compound  space group  system  theory  LDA-calculated energy gap [eV]
orthorhombic Au1 K3  No. 63  compare: mixture  LDA  0.00
tetragonal Ge4 Mo7 Si12 Ta1  No. 123  compare: mixture  LDA  0.00
cubic Al3 Pa1  No. 221  compare: structure  LDA  0.00
Hf4Pd7Zn4  P-43m  compare: mixture  LDA  0.00
trigonal Ba5 O15 Pa4  No. 165  compare: mixture  LDA  2.67
Y3Co8Ge  P63/mmc  compare: mixture  LDA  0.00
tetragonal O3 Te1 Th2  No. 129  compare: mixture  LDA  0.39
trigonal As1 Ba2  No. 164  compare: mixture  LDA  0.00